Computed values

crystal  case  functional  remark  result
amorphous SiO2 with 4.1 OH/nm²  reaction [C2H5O]* + MoO2Cl2 → Cl* + [C2H5O]MoO2Cl at a full inhibitor layer of ethanol (bound by EtOH + OH* → C2H5O* + H2O; 3.4 per nm²), 1.45 nm² slab cell, gas phase at 10 Pa  transition-state theory on optB88-vdW//r2SCAN+rVV10  not checked against measurements; an unconfirmed saddle; one patch of a glass that a learned potential made; the slab has a lower form; with estimated vibrations  log10 of the net rate per site in s⁻¹, ignoring competing reactions (250 °C) -5.7; log10 of the net rate per site in s⁻¹, ignoring competing reactions (400 °C) -4.7; log10 of the net rate per site in s⁻¹, ignoring competing reactions (550 °C) -4.0
amorphous Al2O3 with 7.2 OH/nm²  reaction O-H* + HfCl4 → O-HfCl3* + HCl at a full inhibitor layer of butylphosphonic acid (bound by BuPO3H2 + OH* → PC4H10O3* + H2O; 5.4 per nm²), 1.11 nm² slab cell, gas phase at 10 Pa  transition-state theory on ωB97M-V//r2SCAN+rVV10  not checked against measurements; from a constrained structure, not a true saddle; one patch of a glass that a learned potential made; the final products' energy is unknown; the reference layer relaxed to a lower form; the slab has a lower form; with estimated vibrations  log10 of the net rate per site in s⁻¹, ignoring competing reactions (150 °C) -71.0; log10 of the net rate per site in s⁻¹, ignoring competing reactions (250 °C) -57.4; log10 of the net rate per site in s⁻¹, ignoring competing reactions (350 °C) -48.2
amorphous HfO2 with 6.7 OH/nm²  reaction HfCl4 → HfCl3* + Cl* at a full inhibitor layer of butanethiol (bound by BuSH + OH* → C4H9S* + H2O; 3.3 per nm²), 1.19 nm² slab cell, gas phase at 10 Pa  transition-state theory on ωB97M-V//r2SCAN+rVV10  not checked against measurements; an unconfirmed saddle; one patch of a glass that a learned potential made; the product can fall back, so it assumes a further step that takes 1 s; with estimated vibrations  log10 of the net rate per site in s⁻¹, ignoring competing reactions (150 °C) -8.0; log10 of the net rate per site in s⁻¹, ignoring competing reactions (250 °C) -6.3; log10 of the net rate per site in s⁻¹, ignoring competing reactions (350 °C) -5.7
amorphous Si3N4 with 4.3 NH2 and 4.3 NH per nm²  reaction [C4H6O2]H* + RuO4 → [C4H6O2]ORuO2(OH)* at a full inhibitor layer of butanoic acid (bound by nPrCOOH + NH2* → C4H7O2* + NH3; 4.3 per nm²), 1.16 nm² cell, gas at 10 Pa  transition-state theory on r2SCAN+rVV10  not checked against measurements; its edge-sharing tetrahedra may be unusually reactive; one patch of a glass that a learned potential made; the slab has a lower form; with estimated vibrations  log10 of the net rate per site in s⁻¹, ignoring competing reactions (150 °C) -5.7; log10 of the net rate per site in s⁻¹, ignoring competing reactions (250 °C) -4.5; log10 of the net rate per site in s⁻¹, ignoring competing reactions (350 °C) -3.6
bare Ru(0001)  reaction RuCp2 → C10H9Ru* + H* (by C-H scission; RuCp2 = bis(cyclopentadienyl)ruthenium) at a full inhibitor layer of pyridine (bound by pyridine → pyridine*; 2.5 per nm²), less one molecule per cell,, 1.57 nm² cell, gas at 10 Pa  transition-state theory on optB88-vdW//r2SCAN+rVV10  not checked against measurements; assumes that the H is carried off; from a constrained structure, not a true saddle; with estimated vibrations  log10 of the net rate per site in s⁻¹, ignoring competing reactions (150 °C) 4.2; log10 of the net rate per site in s⁻¹, ignoring competing reactions (250 °C) 4.2; log10 of the net rate per site in s⁻¹, ignoring competing reactions (350 °C) 4.1
bare Cu(111)  reaction [C4H9S]* + HfCp(NMe2)3 → NMe2* + [C4H9S]Hf(C5H5)(NMe2)2 (HfCp(NMe2)3 = (cyclopentadienyl)tris(dimethylamido)hafnium) at a full inhibitor layer of butanethiol (bound by BuSH → C4H9S* + ½ H2; 6.1 per nm²), less one molecule per cell,, 1.48 nm² cell, gas at 10 Pa  transition-state theory on rev-vdW-DF2//r2SCAN+rVV10  not checked against measurements; a surface atom is drawn up, over an unknown barrier; an inhibitor lifts off the surface, over an unknown barrier; from a constrained structure, not a true saddle; the final products' energy is unknown; with estimated vibrations  log10 of the net rate per site in s⁻¹, ignoring competing reactions (150 °C) -33.6; log10 of the net rate per site in s⁻¹, ignoring competing reactions (250 °C) -27.7; log10 of the net rate per site in s⁻¹, ignoring competing reactions (350 °C) -23.6
clean W(110)  reaction [C2H3O2]* + MoCl5 → Cl* + [C2H3O2]MoCl4* at a full inhibitor layer of acetic acid (bound by AcOH → C2H3O2* + ½ H2; 7.4 per nm²), 1.48 nm² slab cell, gas phase at 10 Pa  transition-state theory on rev-vdW-DF2//r2SCAN+rVV10  not checked against measurements; each molecule is taken to wait as the bound ion; the adsorbed precursor is ionized, so this holds only at about one per cell; the product can fall back, so it assumes a further step that takes 1 s; with estimated vibrations  log10 of the net rate per site in s⁻¹, ignoring competing reactions (250 °C) -17.7; log10 of the net rate per site in s⁻¹, ignoring competing reactions (400 °C) -13.9; log10 of the net rate per site in s⁻¹, ignoring competing reactions (550 °C) -13.4
bare TiN(100)  reaction Mo(NtBu)2(NMe2)2 → Mo(NtBu)2(NMe2)* + NMe2* (Mo(NtBu)2(NMe2)2 = bis(tert-butylimido)bis(dimethylamido)molybdenum) at a full inhibitor layer of bis(dimethylamino)dimethylsilane (bound by SiMe2(NMe2)2 → SiC4H12N* + C2H6N*; 1.1 per nm²), less one molecule per cell,, 1.78 nm² cell, gas at 10 Pa  transition-state theory on r2SCAN+rVV10  not checked against measurements; an unconfirmed saddle; with estimated vibrations  log10 of the net rate per site in s⁻¹, ignoring competing reactions (150 °C) -7.7; log10 of the net rate per site in s⁻¹, ignoring competing reactions (250 °C) -3.7; log10 of the net rate per site in s⁻¹, ignoring competing reactions (350 °C) -1.0